Calculated properties

At the HSE06+D3 level, C6H18Si2S [C2/c] shows a calculated Eg (direct) of 6.001 eV. According to HSE06, CrNiF6 [R-3] (-1% isotropic strain within the (0001) plane) has a calculated electronic band gap of 2.69 eV. According to MS1, HfSnPtSe6 [P3m1] has a hole effective mass mh* harmonically averaged over directions of 0.931 m_e. At the PBEsol level, In3Ga4P6As [Cm] (-1.5% isotropic strain within the (100) plane) shows a calculated electronic band gap of 0.96 eV. According to HSE06, SnPbCd2Br4I4 [P-1] (+2.25% biaxial (100) strain at constant perpendicular cell length) has a calculated Eg (direct) of 3.230 eV and a hole effective mass mh* harmonically averaged over directions of 1.182 m_e. At the HISS level, Mo4ZrSTe9 [Cm] shows a calculated electronic band gap of 0.00 eV. At the PET-OMAD-S (machine-learned potential) level, Tl2GeClBr3 [Immm] (remark: without LO-TO splitting) shows an ω_max(Γ) of 130 1/cm. According to HSE06, Pt10NiPd [P2/m] (remark: doubtful) has an enthalpy of formation of -0.08 eV per atom. According to PBEsol, CsAgO [I4/mmm] (on the lattice of CsAuO) has an incompressibility of 25 GPa. According to PBEsol, BaAgCu2 [R-3m] has an enthalpy of formation of -0.03 eV per atom. At the LDA level, CuAl3As2Se2 [P-4m2] shows an enthalpy of formation of -0.53 eV per atom. At the PBEsol level, Nb3Au2 [I4/mmm] (+3% uniaxial strain along [001], other dimensions held) shows a calculated electronic band gap of 0.00 eV. At the SOGGA level, ScTiMn4 [P4/mmm] shows a cell volume per atom of 12.7 Å³/atom. According to HSE06, MgCd2Te3 [C2] (under +3% shear between [100] and [010]) has a calculated electronic band gap of 1.49 eV. According to MS-B86bl, Tl2VCl5Br [I4mm] has a density of states N(E) averaged over approximately EF ± 0.2 eV of 0.505 states/eV per atom, a spin polarization P close to the Fermi level of 100 % and a largest on-site spin moment of 1.130 μB. At the BEEF-vdW level, Cr5Se4 [I4/m] (remark: doubtful: the average over energy may be far from the value at the Fermi level itself, and can even change the other way) shows a density of states N(E) averaged over approximately EF ± 0.2 eV of 0.565 states/eV per atom. At the HSE06 level, BaB6 [Pm-3m] (remark: doubtful) shows a calculated electronic band gap of 0.44 eV. At the PET-OMat-S+D3(BJ) (machine-learned potential) level, ordered Li3As0.5Sb0.5 [P-6m2] shows a lowest optical phonon frequency at Γ (imaginary shown as negative) of 68.44 1/cm. According to PBEsol, Cs2UO2Br4 [C2/m] has a calculated electronic band gap of 1.85 eV. At the MACE-MPA-0 (machine-learned potential) level, Fe2CoPd [P-6m2] (remark: without LO-TO splitting) shows an ω_max(Γ) of 215 1/cm. According to WC, Ta3Sb [Pm-3n] (remark: doubtful: the average over energy may be far from the value at the Fermi level itself, and can even change the other way) has a density of states N(E) averaged over approximately EF ± 0.2 eV of 0.374 states/eV per atom. According to r²SCAN, Ti2PdNi3Al2 [P3m1] (remark: doubtful: the average over energy may be far from the value at the Fermi level itself, and can even change the other way) has a density of states N(E) averaged over approximately EF ± 0.2 eV of 0.667 states/eV per atom. At the r²SCAN level, RuAu4Cu3 [Pmmm] shows a density of states N(E) averaged over approximately EF ± 0.2 eV of 0.410 states/eV per atom. According to PBEsol+DMFT, MoSn2Se3Te3 [P3m1] has a largest long-lived d-shell local moment in the paramagnetic state of 0.477 μB, a largest instantaneous d-electron local moment of 1.965 μB and a QP mass enhancement of 1.266. At the PBEsol level, TaPd6Al [P4/mmm] (+2% uniaxial strain parallel to [001]) shows a cell volume per atom of 14.7 Å³/atom. At the r²SCAN level, Ni2Ag2In5Bi [P3m1] (-1.5% biaxial strain in the (0001) plane) shows a density of states N(E) averaged over approximately EF ± 0.2 eV of 0.457 states/eV per atom and a half-trace of the in-plane stress tensor (compression negative) of -1.871 GPa. At the r²SCAN level, YAuAg [I4mm] shows an enthalpy of formation of -0.67 eV per atom. At the PBEsol level, MgMnSe2 [P4/mmm] (at 2.5 GPa) (remark: not the ground state) shows a cell volume per atom of 18.7 Å³/atom. According to PBEsol, Sr2Cu3O5 [Immm] (-0.75% biaxial strain in the (001) plane) (remark: doubtful) has a strain energy of 1.036 meV per atom. At the TASK level, YAgSe2 [R-3m] (lattice fixed to that of ScAgSe2) shows a calculated electronic band gap of 1.95 eV. According to HISS, NbPd [P4/nmm] has an incompressibility of 213 GPa. At the GW (G₀W₀@HSE06) level, Ca5Bi2O2 [P4/mmm] (+2.4% isotropic strain within the (001) plane) shows a calculated electronic band gap of 2.25 eV.